First-principles data

Calculations on Bi3SbSe3Te3 [No. 8] (under biaxial strain of +3% in the (001) plane, other dimensions fixed) with HSE06@PBE yield a theoretical direct gap E_g,dir of 1.013 eV.
Calculations on BaTiSi3O9 [No. 188] (biaxial ε_∥ = +0.5%, (10-10) plane) with r2SCANh yield a theoretical direct gap E_g,dir of 4.650 eV.